First-principles data

amorphous InGaZnO4, O atom (bonded to 2 In and 2 Zn; 3.25 Å from the defect) at interstitial H (charge -1; as H on metal; nearest metals Ga at 1.6 Å, Zn at 1.7 Å, In at 2.9 Å, Zn at 3.0 Å and Zn at 3.5 Å)
functional: HSE06 on r2SCAN geometries
remark: such values missed their lab check; a learned potential made the glass; usually not the lowest form at this charge; includes a lasting rearrangement of the glass; the sign means little, as η is near 1
quadrupole coupling C_Q of ¹⁷O: 1.92 MHz